DFT results

Compound & Case & Theory & Remark & C_Q (e²qQ/h) of ⁶⁷Zn [MHz] \\
\hline
a-In-Zn-O (cation ratio In:Zn = 1:5) & Zn atom (bonded to 4 O; 2.36 Å from the defect) at interstitial H (charge -1; as H on metal; nearest metals Zn at 1.6 Å, Zn at 1.9 Å, Zn at 2.4 Å, Zn at 2.4 Å and Zn at 2.9 Å) & LAK on r2SCAN geometries & such values missed their lab check; a learned potential made the glass; usually not the lowest form at this charge & 24.3 \\